DFT results

| Formula | Symmetry | System | Functional | Remark | Result |
|---|---|---|---|---|---|
| amorphous indium-zinc oxide (5:1 In:Zn) | - | 10 O atoms (those within 4 Å of the defect) at an O vacancy (charge +2; the missing O was bonded to 3 In; nearest metals In at 2.3 Å, In at 2.4 Å, In at 2.4 Å, In at 3.2 Å and In at 3.5 Å) | r2SCAN | not checked against measurements; a learned potential made the glass; without the cell's charged background, about 0.2 eV higher per unit of positive charge | average initial-state O 1s BE shift vs. the same atoms in the defect-free cell 0.29 eV |
| AlN | - | Ca-for-Al substitution next to a Be-for-Al substitution (Ca<sub>Al</sub>–Be<sub>Al</sub>), charge -1, spin 1/2, about C1 symmetry, nucleus: N with 1 Be at 1.79 Å, 2 Al at 1.90 to 1.92 Å and 1 Ca at 2.21 Å, with the most spin | HSE06 | - | a<sub>iso</sub>(¹⁴N) 28.1 MHz; ¹⁴N anisotropic hyperfine constant b (A∥ = a + 2b) 35.7 MHz; ¹⁴N quadrupole coupling constant e²qQ/h 5.01 MHz; asymmetry of the EFG tensor 0.05; integrated spin magnetization in the atom's Voronoi volume 0.752 electrons; N<sub>s</sub>↑ − N<sub>s</sub>↓ in the atom's PAW sphere 0.020 electrons |
| amorphous indium-gallium oxide (1:2 In:Ga) | - | O atom (neighbours Ga at 1.86 Å (which has 4 O), Ga at 1.89 Å (5 O), In at 2.10 Å (5 O); 2.72 Å from the defect) at an O vacancy (charge 0; the missing O was bonded to 2 Ga; nearest metals Ga at 1.6 Å, Ga at 1.7 Å, Ga at 2.6 Å, In at 3.3 Å and In at 3.5 Å) | r2SCAN with a full core hole | such values missed their lab check; a learned potential made the glass | defect-induced shift of the same atom's O K-edge onset -0.03 eV; O K-edge XANES centroid shift (same atom, with defect minus without) 0.25 eV |
| reaction Ru(PhEt)(chd)* → Ru(cyclo[CH2CHCHCHCHCH])(PhEt)* + H* on Ru(10-15) precovered with 5.9 O per nm² | - | 1.69 nm² cell, PhEt: ethylbenzene, chd: 1,3-cyclohexadiene | rev-vdW-DF2 | the layer rearranges into a higher form than its reference, and a lower one may exist; the search may have missed a lower arrangement of the layer | length of the breaking C-H bond in the transition state 1.51 Å; ν<sub>imag</sub> of the transition state (magnitude, slab frozen) 693 cm⁻¹; net adsorbate charge at the transition state from Bader analysis -0.23 e; ZPVE correction to the forward barrier height -0.12 eV |
| SiO<sub>2</sub> (amorphous, 4.1 surface F per nm²) | - | O atom (bonded to H and P; donating an H bond to F) of intact adsorbed BuPO3H2, θ = 0.69 nm⁻² | r2SCAN on r2SCAN+rVV10 geometries | one small patch, and a learned potential made the glass; the surface is metastable, as it has a lower form | ground-state Bader charge of O -1.43 e; final-state Bader charge of O, including the core-hole charge -0.99 e; extra electrons in the adsorbate's Bader volumes with the core hole relative to the ground state (overestimate of charge transfer) 0.10 |
| zinc-blende GaAs | F-43m | Au on Ga's site, charge 0, spin 1, about C3v symmetry, nucleus: Ga with 4 As at 2.43 to 2.45 Å, 4.12 Å from the atom with the most spin, mean of 3 alike | HSE06 | the ground state is unsure; sensitive to the k-mesh | integrated spin magnetization in the atom's Voronoi volume 0.001 electrons; N<sub>s</sub>↑ − N<sub>s</sub>↓ in the atom's PAW sphere -0.003 electrons; p-orbital spin population in the atom's PAW sphere -0.004 electrons; d-projected spin magnetization within the atom's PAW sphere 0.005 electrons |
| Si(110), with one H on each top Si atom | - | etch step (*Si)(*SiH)2SiBr + HBr(g) → (*SiH)2SiBr2 + *SiH (HBr breaking the Si-Si back bond), 1.25 nm² cell | transition-state theory on rev-vdW-DF2//r2SCAN+rVV10 | r2SCAN+rVV10 missed its lab check on barriers | log10(r/s⁻¹) for barrier crossing per vacant site from the gas at 1 Torr and 25 °C -29.1; log10(r/s⁻¹) for barrier crossing per vacant site from the gas at 1 Torr and 250 °C -15.2; log10(r/s⁻¹) for barrier crossing per vacant site from the gas at 1 Torr and 600 °C -7.7; log10 of the rate constant in s⁻¹ for passage from the adsorbed state through the TS at 25 °C -22.8; log10 of the rate constant in s⁻¹ for passage from the adsorbed state through the TS at 250 °C -7.6 |
| CHF<sub>3</sub> adsorbed on bare θ-TaN(0001), ending in Ta | - | not dissociated, surface concentration 1.12E14 cm-2 | r2SCAN+rVV10 | this method missed its lab check; the surface is metastable, as it has a lower form | E<sub>ads</sub> (negative for stable adsorption) -0.25 eV |